With r2SCAN, we obtain for the (010) facet of Ta3V2Mo3 (Immm, No. 71) (thickness t = 11.2 Å) an E_surf of 2.81 J/m^2.
Calculations on the (100) facet of Ni4Cu3Zn (I4/mmm, No. 139) (thickness t = 5.9 Å) with PBEsol yield an E_surf of 2.10 J/m^2.
With PBEsol, we obtain for the (001) surface of Cr2Hf2C3 (C2/m) (14.5 Å film) an E_surf of 2.44 J/m^2.
Calculations on the (100) facet of AgCuAl2Te4 (I-42m, No. 121) (thickness t = 12.1 Å) with r2SCAN yield an E_surf of 0.78 J/m^2.
Calculations on the (100) facet of ScNi2Al2 (P4/nmm, No. 129) (thickness t = 3.8 Å) with r2SCAN-L (remark: doubtful: it includes the strain energy of another functional's geometry) yield an E_surf of 1.47 J/m^2.
With PBEsol, we obtain for the (001) facet of Hf6Fe5Ni (Immm, No. 71) (thickness t = 19.8 Å) an E_surf of 2.37 J/m^2.
With r2SCAN+rVV10, we obtain for the (111) facet of VPd3 (Pm-3m, No. 221) (thickness t = 4.4 Å) an E_surf of 1.89 J/m^2.
In experiments on Pt (Fm-3m), the mean surface energy is 2.28 J/m² (at the melting point). With MEAM (force field), we obtain for the (311) facet of Pt (thickness t = 5.9 Å) an E_surf of 1.57 J/m^2.
With r2SCAN, we obtain for the (11-20) facet of Pd2TeSe6 (P-31m, No. 162) (thickness t = 6.7 Å) an E_surf of 0.17 J/m^2.
Calculations on the (110) surface of Pd2AuCu3 (P4/mmm) (6.4 Å film) with HSE12s (remark: doubtful: it includes the strain energy of another functional's geometry) yield an E_surf of 1.20 J/m^2.
Calculations on the (010) surface of PdCu4 (C2/m) (3.7 Å film) with PBEsol yield an E_surf of 1.85 J/m^2.
Calculations on the (100) facet of SrMgTiPt2 (I-4m2, No. 119) (thickness t = 8.5 Å) with PBEsol yield an E_surf of 1.24 J/m^2.
Calculations on the (100) surface of IrPdGe2 (Pmn21) (10.9 Å film) with HSE06 (remark: doubtful: it includes the strain energy of another functional's geometry) yield an E_surf of 1.66 J/m^2.
With PBEsol, we obtain for the (001) surface of Sr2VN3 (C2/c) (18.3 Å film) an E_surf of 1.00 J/m^2.
With r2SCAN, we obtain for the (11-20) surface of Zr4GaPN2 (P-6m2) (8.3 Å film) an E_surf of 1.88 J/m^2.
With r2SCAN+SOC, we obtain for the (110) facet of TiTaMoAl (P4mm, No. 99) (thickness t = 9.2 Å) (remark: doubtful: it includes the strain energy of another functional's geometry) an E_surf of 2.33 J/m^2.
With LDA, we obtain for the (100) facet of NpAsS (P4/nmm, No. 129) (thickness t = 9.5 Å) an E_surf of 1.45 J/m^2.
With r2SCAN, we obtain for the (001) surface of ZnSn4 (Ccce) (9.8 Å film) an E_surf of 0.36 J/m^2.
With PET-MAD-S 1.6 (machine-learned potential), we obtain for the (100) facet of Ag2HgSiSe4 (I-42m, No. 121) (thickness t = 11.7 Å) an E_surf of 0.41 J/m^2.
Calculations on the (101) facet of Hf4ZnGa (P4/mcc, No. 124) (thickness t = 8.1 Å) with PET-OMat-S (machine-learned potential) yield an E_surf of 1.71 J/m^2.
With PBEsol, we obtain for the (010) facet of MnBSi (P2_1/m, No. 11) (thickness t = 4.3 Å) an E_surf of 2.71 J/m^2.
With HSE06, we obtain for the (110) surface of Ir5Rh (Amm2) (6.9 Å film) (remark: doubtful: it includes the strain energy of another functional's geometry) an E_surf of 2.81 J/m^2.
With PBEsol, we obtain for the (100) facet of BaLaNO (Pca2_1, No. 29) (thickness t = 7.4 Å) an E_surf of 0.62 J/m^2.
With HSE06, we obtain for the (100) facet of K3NiO2 (P4_2/mnm, No. 136) (thickness t = 9.0 Å) (remark: doubtful: it includes the strain energy of another functional's geometry) an E_surf of 0.55 J/m^2.